rhombohedral NbTaLiNaO6 (R3) by SevenNet-l3i5+D3(BJ) (machine-learned potential) -> VRH shear modulus G 39.87 GPa, Young's modulus (Voigt–Reuss–Hill average) 103.8 GPa, second-order elastic constant C11 211.7 GPa, second-order elastic constant C12 111.0 GPa, second-order elastic constant C13 32.25 GPa, second-order elastic constant C33 102.1 GPa
tetragonal NaO3 (I4/mcm) by SevenNet-l3i5 (machine-learned potential) -> VRH shear modulus G 11.40 GPa, Young's modulus (Voigt–Reuss–Hill average) 30.63 GPa, second-order elastic constant C11 68.61 GPa, second-order elastic constant C12 31.76 GPa, second-order elastic constant C13 9.48 GPa, second-order elastic constant C33 59.53 GPa
tetragonal Na2K2OI2 (I4/mmm) by PBEsol -> VRH shear modulus G 7.03 GPa, Young's modulus (Voigt–Reuss–Hill average) 18.62 GPa, second-order elastic constant C11 33.90 GPa, second-order elastic constant C12 2.74 GPa, second-order elastic constant C13 11.74 GPa
orthorhombic ZrGeO4 (Cmmm) by MACE-MPA-0 (machine-learned potential) -> VRH shear modulus G 96.34 GPa, Young's modulus (Voigt–Reuss–Hill average) 248.4 GPa
orthorhombic SnMnO4 (Cmmm) by PET-OMat-S (machine-learned potential) -> VRH shear modulus G 75.83 GPa, Young's modulus (Voigt–Reuss–Hill average) 198.6 GPa, Voigt-Reuss-Hill Poisson ratio ν_VRH 0.309, isotropic aggregate VP 6.835 km/s, polycrystalline transverse sound velocity 3.591 km/s, θD from the mean sound velocity 534.6 K
MgCdZn2O4 (P3m1) by MACE-MPA-0 (machine-learned potential) -> VRH shear modulus G 30.08 GPa, Young's modulus (Voigt–Reuss–Hill average) 82.66 GPa, second-order elastic constant C11 152.5 GPa, second-order elastic constant C12 86.11 GPa, second-order elastic constant C13 81.79 GPa, second-order elastic constant C33 182.1 GPa
CuAu-ordered In0.5Ga0.5P (P-4m2) by PBEsol -> VRH shear modulus G 40.45 GPa, Young's modulus (Voigt–Reuss–Hill average) 102.8 GPa, second-order elastic constant C11 135.8 GPa, second-order elastic constant C12 30.14 GPa, second-order elastic constant C13 56.44 GPa
hexagonal MoW5N6 (P-6m2) by PET-OMat-S (machine-learned potential) -> VRH shear modulus G 132.4 GPa, Young's modulus (Voigt–Reuss–Hill average) 354.1 GPa, second-order elastic constant C11 609.5 GPa, second-order elastic constant C12 223.5 GPa, second-order elastic constant C13 256.4 GPa, second-order elastic constant C33 560.5 GPa
PtAl (R-3m) by MEAM (force field) -> VRH shear modulus G 46.58 GPa, Young's modulus (Voigt–Reuss–Hill average) 130.2 GPa, relative total energy (P213 phase taken as zero) 32.01 meV atom⁻¹, Voigt-Reuss-Hill Poisson ratio ν_VRH 0.398, isotropic aggregate VP 4.691 km/s, polycrystalline transverse sound velocity 1.930 km/s
rhombohedral Sn2CdMgO6 (R3) by MACE-MPA-0 (machine-learned potential) -> VRH shear modulus G 56.49 GPa, Young's modulus (Voigt–Reuss–Hill average) 148.6 GPa, second-order elastic constant C11 258.5 GPa, second-order elastic constant C12 120.7 GPa, second-order elastic constant C13 75.39 GPa, second-order elastic constant C33 181.8 GPa
trigonal VSi5C6 (P3m1) by PET-OMat-S (machine-learned potential) -> VRH shear modulus G 132.9 GPa, Young's modulus (Voigt–Reuss–Hill average) 328.0 GPa, second-order elastic constant C11 432.1 GPa, second-order elastic constant C12 108.2 GPa, second-order elastic constant C13 75.76 GPa, second-order elastic constant C33 463.8 GPa
trigonal Sr2BaO3 (P-3m1) by rigid-ion Morse (force field) -> VRH shear modulus G 36.64 GPa, Young's modulus (Voigt–Reuss–Hill average) 93.37 GPa, second-order elastic constant C11 113.9 GPa, second-order elastic constant C12 39.00 GPa, second-order elastic constant C13 52.96 GPa, second-order elastic constant C33 102.5 GPa
monoclinic NiPt7Ge3Si5 (Pm) by MACE-MPA-0 (machine-learned potential) -> VRH shear modulus G 58.72 GPa, Young's modulus (Voigt–Reuss–Hill average) 158.0 GPa, Voigt-Reuss-Hill Poisson ratio ν_VRH 0.345, isotropic aggregate VP 4.556 km/s, polycrystalline transverse sound velocity 2.215 km/s, θD from the mean sound velocity 297.4 K
NaTlSb2S4 (C2/m) by PET-OMAD-S (machine-learned potential) -> VRH shear modulus G 18.85 GPa, Young's modulus (Voigt–Reuss–Hill average) 48.56 GPa, Voigt-Reuss-Hill Poisson ratio ν_VRH 0.288, isotropic aggregate VP 3.485 km/s, polycrystalline transverse sound velocity 1.903 km/s, θD from the mean sound velocity 219.4 K
In4TeSeS2 (P3m1) by PET-OMAD-S+D3(BJ) (machine-learned potential) -> VRH shear modulus G 13.12 GPa, Young's modulus (Voigt–Reuss–Hill average) 34.96 GPa, second-order elastic constant C11 65.28 GPa, second-order elastic constant C12 27.82 GPa, second-order elastic constant C13 20.52 GPa, second-order elastic constant C33 49.89 GPa
orthorhombic Al3P2N (Cmc2_1) by PET-OMAD-S (machine-learned potential) -> VRH shear modulus G 53.13 GPa, Young's modulus (Voigt–Reuss–Hill average) 137.3 GPa, Voigt-Reuss-Hill Poisson ratio ν_VRH 0.292, Vickers hardness predicted by an empirical model 8.022 GPa, isotropic aggregate VP 8.248 km/s, polycrystalline transverse sound velocity 4.466 km/s